First-principles data

Task: estimate the DFT (r2SCAN) result for a neutral Si vacancy in SiO2 (Imma) (36-atom cell).
Answer: net spin moment of the cell 4 μB and largest spin moment on one atom 0.745 μB

Task: estimate the r2SCAN+SOC result for the point defect C_{N} (site 2 of 3) in Ta₄NbN₅ (P-6m2) (20% C).
Answer: density of states within about 0.4 eV of the Fermi level 0.264 states/eV per atom